Calculated properties

formula; symmetry; case; functional; remark; DOS near E_F (about ±0.2 eV) [states/eV per atom]
TaNbAsP; Imm2; -; DFT-LDA; doubtful: the k-mesh, or the interpolation on it, may be too coarse; 0.144
monoclinic Sc₂TaVAl₂As₂; Pm; at 6 gigapascals; r2SCAN meta-GGA; -; 0.272